Simulation summary

## Ag3GaAl2 (space group Pmmn), neutral Al vacancy, 24-atom cell
HSE06 results
electronic DOS in a window of about ±0.4 eV centered on the Fermi energy: 0.250 states/eV per atom

## Pd2P (space group Cmc21), Te substituting for P (9-fold site), 12.5% Te
BEEF-vdW results
electronic DOS in a window of about ±0.4 eV centered on the Fermi energy: 0.345 states/eV per atom

## RhTe2Y6 (space group P31m)
r²SCAN+SOC results
electronic DOS in a window of about ±0.4 eV centered on the Fermi energy: 0.945 states/eV per atom

## Co2PtTe4 (space group Fd-3m), neutral Pt-on-Co antisite defect (Pt_Co), 28-site supercell
r2SCAN results
electronic DOS in a window of about ±0.4 eV centered on the Fermi energy: 0.358 states/eV per atom

## Ge3Sn2 (space group C2/m), neutral Ge monovacancy (V_Ge) (site 3 of 3), 30-site supercell
HSE06 results
electronic DOS in a window of about ±0.4 eV centered on the Fermi energy: 0.203 states/eV per atom

## Ga4AlAsSb4 (space group R3m), Ge substituting for Ga (site 4 of 4), 8.33% Ge
r2SCAN results
electronic DOS in a window of about ±0.4 eV centered on the Fermi energy: 0.137 states/eV per atom

## GeNTa3 (space group Cmcm)
HSE06 results
electronic DOS in a window of about ±0.4 eV centered on the Fermi energy: 0.326 states/eV per atom

## Ni8P (space group I4/mmm)
r2SCAN results
electronic DOS in a window of about ±0.4 eV centered on the Fermi energy: 0.986 states/eV per atom
spin polarization P close to the Fermi level: -53.32 %
maximum local spin moment: 0.591 Bohr magnetons

## Ga2Ge2La (space group P-3m1), neutral native Ge interstitial (Ge_i), 30-site supercell
HISS results
electronic DOS in a window of about ±0.4 eV centered on the Fermi energy: 0.255 states/eV per atom

## ScPd4As2 (space group P42/mnm)
rMS-RPBEl results
electronic DOS in a window of about ±0.4 eV centered on the Fermi energy: 0.562 states/eV per atom

## CdCuMg2Si2TiZn2 (space group Amm2)
rSCAN results
electronic DOS in a window of about ±0.4 eV centered on the Fermi energy: 0.299 states/eV per atom

## IrPtZr4 (space group P4/mcc)
HSE06 results
electronic DOS in a window of about ±0.4 eV centered on the Fermi energy: 0.877 states/eV per atom

## Ir3LaPt2 (space group P6/mmm), Pt-site Co (Co_Pt), substitution level 1/12
PBEsol results
electronic DOS in a window of about ±0.4 eV centered on the Fermi energy: 0.880 states/eV per atom
spin polarization P close to the Fermi level: -5.39 %
net μ_spin per cell: 0.918 Bohr magnetons
maximum local spin moment: 0.962 Bohr magnetons

## CaRhGe2 (space group C2/m), neutral Ge-on-Rh antisite, 32-atom cell
HSE06 results
electronic DOS in a window of about ±0.4 eV centered on the Fermi energy: 0.308 states/eV per atom

## Cl4ORuTl, neutral Ru monovacancy (V_Ru) in a sheet, 28-site supercell
PBEsol results
remark: doubtful: the cell isn't fully relaxed
electronic DOS in a window of about ±0.4 eV centered on the Fermi energy: 0.471 states/eV per atom

## Ga9Mn2Zn (space group P1), middle impurity pair
PBEsol results
electronic DOS in a window of about ±0.4 eV centered on the Fermi energy: 0.618 states/eV per atom
spin polarization P close to the Fermi level: -17.73 %
net μ_spin per cell: 6.352 Bohr magnetons
maximum local spin moment: 1.763 Bohr magnetons
pair interaction energy E_int (negative values indicate attraction): -0.029 eV

## Al2Mo (space group Cmcm), neutral Al-on-Mo antisite defect (Al_Mo), 36-site supercell
r2SCAN results
electronic DOS in a window of about ±0.4 eV centered on the Fermi energy: 0.213 states/eV per atom

## Hf3N6VZr2 (space group P4mm), neutral Hf monovacancy (v_Hf) (site 3 of 3), 48-site supercell
r²SCAN+rVV10 results
remark: not the ground state
electronic DOS in a window of about ±0.4 eV centered on the Fermi energy: 0.310 states/eV per atom
spin polarization P close to the Fermi level: 26.45 %
maximum local spin moment: 1.889 Bohr magnetons

## F5Pd (space group C2/c), neutral H in an interstitial position (H_i), 36-site supercell
HSE06+D3(BJ) results
electronic DOS in a window of about ±0.4 eV centered on the Fermi energy: 0.378 states/eV per atom

## CuIn2Pd5 (space group Pbam), Cu-site Ag (Ag_Cu), substitution level 1/4
PBEsol results
electronic DOS in a window of about ±0.4 eV centered on the Fermi energy: 0.450 states/eV per atom

## CuSiY (space group P4/nmm), neutral Cu monovacancy (V_Cu), 24-site supercell
r2SCAN results
electronic DOS in a window of about ±0.4 eV centered on the Fermi energy: 0.334 states/eV per atom

## Cu4Sc3Y (space group P4/mmm)
r2SCAN results
electronic DOS in a window of about ±0.4 eV centered on the Fermi energy: 0.692 states/eV per atom

## Au2Nb (space group P6/mmm), Au-site Fe (Fe_Au), substitution level 1/18
r²SCAN+rVV10 results
electronic DOS in a window of about ±0.4 eV centered on the Fermi energy: 0.416 states/eV per atom
spin polarization P close to the Fermi level: -25.22 %
maximum local spin moment: 2.990 Bohr magnetons

## AuIn (space group P63/mmc)
GAM results
electronic DOS in a window of about ±0.4 eV centered on the Fermi energy: 0.406 states/eV per atom

## NbSe2 (space group P-6m2)
LDA results
electronic DOS in a window of about ±0.4 eV centered on the Fermi energy: 0.760 states/eV per atom

## D022 vanadium trialuminide, Al-site Hg (Hg_Al) (site 2 of 2), substitution level 1/27
HSE06 results
electronic DOS in a window of about ±0.4 eV centered on the Fermi energy: 0.247 states/eV per atom

## CGe5Si2 (space group Cm)
r2SCAN results
electronic DOS in a window of about ±0.4 eV centered on the Fermi energy: 0.053 states/eV per atom

## AuCa5Si2 (space group Fmmm), Ca-site Na (Na_Ca) (site 2 of 3), substitution level 1/20
HSE06 results
electronic DOS in a window of about ±0.4 eV centered on the Fermi energy: 0.425 states/eV per atom

## TaSi2 (tantalum disilicide) (space group P3112), Ta-site Ga (Ga_Ta), substitution level 1/9
r2SCAN results
remark: doubtful: the average over energy may be far from the value at the Fermi level itself, and can even change the other way
electronic DOS in a window of about ±0.4 eV centered on the Fermi energy: 0.276 states/eV per atom

## Hf2TiC3 (space group P-3m1), neutral Hf vacancy (site 2 of 2), 48-atom cell
r²SCAN+rVV10 results
electronic DOS in a window of about ±0.4 eV centered on the Fermi energy: 0.240 states/eV per atom

## SrIrSi (space group P213), Ge substituting for Si, 1 in 8
PBEsol results
electronic DOS in a window of about ±0.4 eV centered on the Fermi energy: 0.589 states/eV per atom

## Cl6Li2Os (space group R-3), Li-site Zn (Zn_Li), substitution level 1/8
r2SCAN results
electronic DOS in a window of about ±0.4 eV centered on the Fermi energy: 0.294 states/eV per atom
spin polarization P close to the Fermi level: -97.42 %
net μ_spin per cell: 7 Bohr magnetons
maximum local spin moment: 1.179 Bohr magnetons